| formula | space group | case | method | remark | result |
|---|---|---|---|---|---|
| Ga5AlN4P2 | R3 | Fe substituting for Ga (next to 4 N), 1 in 10 | HSE | - | lattice parameter a 5.881 Å; c lattice constant 16.74 Å; mean dopant–neighbour distance over the 4 closest atoms 2.100 Å; change in average atomic volume 0.333 % |
| ordered Cu2Zn0.5Hg0.5GeSSe3 | #8 | - | SCAN+rVV10 | doubtful: it includes the strain energy of another functional's geometry | ΔHf -0.3 eV/atom |
| Na2MgIrO4 | #10 | F_O (6-fold site), 1 in every 16 substituted | HSE | - | mean density of states in a window of roughly ±0.4 eV centred on EF 0.006 states/eV per atom; total magnetic moment per cell 3 Bohr magnetons; largest on-site spin moment 0.607 Bohr magnetons |
| SnS2 | #166 | Hf_Sn (site 2 of 2), 1 in every 12 substituted | rVV10 | - | substitutional energy -3.0 eV |
| RuCu3O6 | #148 | Os_Ru (site 2 of 2), 1 in every 4 substituted | GGA-PBEsol | - | mean density of states in a window of roughly ±0.4 eV centred on EF 0.638 states/eV per atom; spin polarization P close to the Fermi level 2.76 %; total magnetic moment per cell 1.635 Bohr magnetons; largest on-site spin moment 0.653 Bohr magnetons |
| Zr2TiCu(1 1 0) surface | #123 | d_slab = 4.3 Å | MS-PBEl | doubtful: it includes the strain energy of another functional's geometry | surface energy per unit area 1.5 J m⁻² |
| ordered AlAs0.25Sb0.75(11-20) surface | #156 | d_slab = 6.4 Å | HSE | - | ionisation energy 5.5 eV |
| Zn7Ga3 | #2 | - | OFR2 | doubtful: it includes the strain energy of another functional's geometry | ΔHf 0.1 eV/atom |
| ordered PtSe1.5Te0.5 | #1 | - | rVV10 | - | mean density of states in a window of roughly ±0.4 eV centred on EF 0.332 states/eV per atom |
| SrI2 | #166 | two-dimensional (2D) nanosheet, 3 monolayers | r2SCAN+D3(BJ) | - | electron effective mass 0.57 mₑ |
| Ta3NbC(1 1 0) surface | #12 | d_slab = 6.3 Å | HSE12s | - | mean density of states in a window of roughly ±0.2 eV centred on EF 0.623 states/eV per atom |
| L12 TaRh3 | Pm-3m | Sb substituting for Rh, 1 in 24 | HSE | - | mean density of states in a window of roughly ±0.4 eV centred on EF 0.349 states/eV per atom |
| Mn2SnS4 | #65 | Br_S (5-fold site), 1 in every 16 substituted | mBEEF | doubtful | total magnetic moment per cell 0.000 Bohr magnetons; largest on-site spin moment 4.398 Bohr magnetons |
| laurionite-type HPbOI(0 1 0) surface | - | d_slab = 6.3 Å | GGA-PBEsol | - | electron affinity (EA) 2.6 eV |
| Sn3P4(11-20) surface | #166 | d_slab = 10.2 Å | PET-MAD-S 1.6 (machine-learned potential) | - | surface energy per unit area 0.5 J m⁻² |
| TiMoNi2Al4 | #25 | Nb_Mo, 1 in every 4 substituted | DFT-LDA | - | mean density of states in a window of roughly ±0.4 eV centred on EF 0.714 states/eV per atom |
| FeCo5Al4 | - | (110) slab, roughly 8 Å in thickness, outermost Al sites occupied by Ga | vdW-DF2 | - | mean density of states in a window of roughly ±0.2 eV centred on EF 0.655 states/eV per atom; spin polarization P close to the Fermi level -9.22 %; largest on-site spin moment 2.722 Bohr magnetons |
| Nb2FeGa3(10-10) surface | #194 | d_slab = 8.7 Å | r²SCAN | - | mean density of states in a window of roughly ±0.2 eV centred on EF 0.560 states/eV per atom; spin polarization P close to the Fermi level -9.42 % |
| Ba3ZrTa2O9 | #123 | - | r²SCAN | - | mean density of states in a window of roughly ±0.4 eV centred on EF 0.191 states/eV per atom |
| scheelite HfGeO4 | - | Pb_Ge, 1 in every 4 substituted | r²SCAN | - | substitutional energy 3.6 eV |
| MgNi4P2(10-11) surface | #166 | d_slab = 9.7 Å | r²SCAN | - | vacuum work function 4.5 eV |
| ZrNiSi2(0 0 1) surface | #63 | d_slab = 13.4 Å | HSE | - | computed band-gap energy 0.0 eV |
| Ba2Bi2Se5 | #164 | Te_Se (next to 3 Bi), 1 in every 20 substituted | r2SCAN+D3(BJ) | - | substitutional energy 0.1 eV |
| Hf2InC | R3m | (11-20) surface, 4.9 Å film | HSE | doubtful: it includes the strain energy of another functional's geometry | surface energy per unit area 2.3 J m⁻² |